BSeS (space group P-1) by r²SCAN+D3(BJ) => hole conductivity effective mass (directional harmonic mean) 0.815 mₑ